{"compound": "Ir (iridium)", "space_group": "Fm3̄m, no. 225", "system": "uniaxial strain ε_zz, z ⊥ (110), ε_xx = ε_yy = ε_xy = 0", "method": "r2SCAN meta-GGA", "remark": "past the first instability in r2SCAN", "interatomic distance for the most elongated Ir–Ir neighbor pair under 12% tensile strain [Å]": 3.044, "interatomic distance for the most elongated Ir–Ir neighbor pair under 15% tensile strain [Å]": 3.125, "interatomic distance for the most elongated Ir–Ir neighbor pair under 18% tensile strain [Å]": 3.207, "interatomic distance for the most elongated Ir–Ir neighbor pair under 21% tensile strain [Å]": 3.288}